crystal & symmetry & case & method & result \\
\hline
ScGaAl2N4 & P-42m & at 5 GPa & HSE & computed E_g 4.4 eV \\
La2TaNbO8 & P2 & on the lattice of Lu2TaNbO8 & HSE & computed E_g 5.2 eV \\
Ca2VOF6 & Cc & - & PBE+U & maximum spin magnetic moment on a single atom 1.040 μB \\
CdHgZnS₃ & P3m1, #156 & - & Stillinger-Weber (force field) & compression modulus 77 GPa \\